| Crystal | System | Functional | Mean bond length from W to the ligand's alcohol O [Å] | Mean bond length from W to the ligand's alcohol OH [Å] | d_avg(W=O) [Å] | Mean tungsten–oxygen distance for coordinated OH⁻ [Å] | Average W–Ow bond distance [Å] | Number of hydrogen bonds donated to outer-sphere water molecules |
|---|---|---|---|---|---|---|---|---|
| [WO2(C2H5O2)(OH)(H2O)] species in an aqueous medium | octahedral, singlet, ligand bound by 1 alcohol O and 1 alcohol OH, protonated at coordinated alcohol O; ligand, in any protonation state: ethylene glycol | B3LYP-D4/C-PCM with 12 explicit outer waters | 1.942 | 2.294 | 1.758 | 1.901 | 2.270 | 4 |